Computed values

r²SCAN+rVV10 on r²SCAN geometries run on Ag interstitial in a-TiO2, charge +1, mean over cells (remark: not checked against measurements; a learned potential made the glass; a lower path may be missing) finished: barrier to migrate 10 Å from its lowest site = 1.70 eV
r²SCAN+rVV10 on r²SCAN geometries run on an extra Ge atom in amorphous SiBCN with 8% H, charge 0, mean over cells (remark: not checked against measurements; the glass is a bond-switching model; the guest binds to a flaw of the glass in some cells; a lower path may be missing) finished: barrier to migrate 10 Å from its lowest site = 2.74 eV
HSE06 on r²SCAN geometries run on atomic La incorporated interstitially in silicon-rich a-SiN:H ([H] = 13 at.%), charge +1, mean over cells (remark: not checked against measurements; the glass is a bond-switching model) finished: barrier to migrate 10 Å from its lowest site = 3.06 eV
PBEsol on r²SCAN geometries run on extra Ni atom in amorphous phosphosilicate with eight Si per P, charge 0, mean over cells (remark: not checked against measurements; the glass is a bond-switching model; an electronic state is unsure) finished: barrier to migrate 10 Å from its lowest site = 1.91 eV
r2SCAN run on Zn interstitial in a-ZrSiO4, charge +2, mean over cells (remark: not checked against measurements; a learned potential made the glass) finished: barrier to migrate 10 Å from its lowest site = 1.73 eV
r²SCAN+rVV10 on r²SCAN geometries run on Ni interstitial in a-ZnSnO3, charge +2, mean over cells (remark: not checked against measurements; a learned potential made the glass; a lower path may be missing) finished: barrier to migrate 10 Å from its lowest site = 1.94 eV
PBEsol on r²SCAN geometries run on added Ag atom in a-SiCN:H (H content 39 at.%), charge +1, mean over cells (remark: not checked against measurements; the glass is a bond-switching model) finished: barrier to migrate 10 Å from its lowest site = 1.17 eV
r2SCAN run on Ni interstitial in a-Nb2O5, charge 0, mean over cells (remark: not checked against measurements; a learned potential made the glass; charge or spin leaves the guest in some cells; an electronic state is unsure) finished: barrier to migrate 10 Å from its lowest site = 1.12 eV
r2SCAN run on an extra Rh atom in amorphous SiBCN with 8% H, charge 0, mean over cells (remark: not checked against measurements; the glass is a bond-switching model; the guest binds to a flaw of the glass in some cells; charge or spin leaves the guest in some cells; may be too low, as a lower state was found) finished: barrier to migrate 10 Å from its lowest site = 2.75 eV
r2SCAN run on an extra Pd atom in amorphous Si3N4, charge 0, mean over cells (remark: not checked against measurements; a learned potential made the glass; the guest binds to a flaw of the glass in some cells; the glass settles at the lowest site, which raises the barrier) finished: barrier to migrate 10 Å from its lowest site = 2.89 eV
PBEsol on r²SCAN geometries run on Ni interstitial in a-GeO2, charge +2, mean over cells (remark: not checked against measurements; a learned potential made the glass) finished: barrier to migrate 10 Å from its lowest site = 1.33 eV
PBEsol on r²SCAN geometries run on Co interstitial in a-Al3O3N, charge +1, mean over cells (remark: not checked against measurements; a learned potential made the glass; a lower path may be missing) finished: barrier to migrate 10 Å from its lowest site = 2.08 eV
DD-PBE0 on r²SCAN geometries run on extra Ru atom in organosilicate glass (SiCOH) with CH2 as a quarter of its bridges, charge 0, mean over cells (remark: not checked against measurements; the glass is a bond-switching model; an electronic state is unsure; a lower path may be missing) finished: barrier to migrate 10 Å from its lowest site = 1.58 eV
r²SCAN+rVV10 on r²SCAN geometries run on single extra Mg atom in B- and P-containing silicate glass (BPSG) with 3 B and 2 P per 14 Si, charge 0, mean over cells (remark: not checked against measurements; the glass is a bond-switching model; a lower path may be missing) finished: barrier to migrate 10 Å from its lowest site = 2.43 eV
r²SCAN+rVV10 on r²SCAN geometries run on single Ni impurity atom in glassy SiOₓ with x = 1.5, charge 0, mean over cells (remark: not checked against measurements; the glass is a bond-switching model) finished: barrier to migrate 10 Å from its lowest site = 1.82 eV